Formula; Symmetry; System; Method; Result
monoclinic Ga4PAs2Sb; Pm; -2.4% biaxial strain in the (001) plane; DFT (PBE); "maximum first-shell As–neighbour separation r_max 2.512 Å; strain along the (001) plane normal 1.290 %"
GaAl5As6; Pmm2; +2% uniaxial strain along [010]; DFT (PBEsol); "maximum first-shell As–neighbour separation r_max 2.477 Å; avg. transverse strain εT -0.517 %"
orthorhombic In2GaAs3; Imm2; +1% biaxial strain in the (001) plane; DFT (PBE); "maximum first-shell As–neighbour separation r_max 2.682 Å; strain along the (001) plane normal -1.041 %"
orthorhombic Al5P4As; Imm2; -3% uniaxial strain along [100]; DFT (PBEsol); "maximum first-shell As–neighbour separation r_max 2.445 Å; avg. transverse strain εT 0.773 %"